DFT results

Compound & Space group & Case & Functional & Remark & Highest power factor over relaxation time (300 K) [×10¹⁰ W/(m K² s)] & Highest power factor over relaxation time (600 K) [×10¹⁰ W/(m K² s)] & Highest power factor over relaxation time (900 K) [×10¹⁰ W/(m K² s)] \\
\hline
K₃O₃SV & P2₁/m, no. 11 & holes & HSE06 with spin–orbit coupling & The holes are so heavy that they may hop rather than move in bands, which the calculation assumes & 5.3 & 6.0 & 5.8 \\
CLu₃Tl & Pm-3m, no. 221 & holes & r2SCAN with spin–orbit coupling & The undoped crystal's own electrons and holes change the coefficient by 10 μV/K or more up to 10²⁰ per cm³ at 300 K, up to 10²⁰ at 600 K and up to 10²¹ at 900 K, and the second set's often at heavier doping and lower temperature too. Those values, of which some even have their sign reversed, hang on the overlap, and on giving electrons and holes the same relaxation time. r2SCAN can close a real gap. HSE06 gives these bands no gap & 8.8 & 26 & 36 \\